Sc2Ag2Al (110) surface in Cmmm, 8.4 Å thick layer / r²SCAN / surface energy 1.5 J/m2
Ba2Au2SnAs (11-20) surface in P-6m2, 4.6 Å thick layer / PBEsol / surface energy 0.7 J/m2
Ga3Al2N2Sb3 in Cm, (010) surface, 3.8 Å film / r²SCAN / surface energy 0.1 J/m2
Y3ZnGa3Ge2 in P-62m, (10-10) surface, 12.2 Å film / PBEsol / surface energy 1.1 J/m2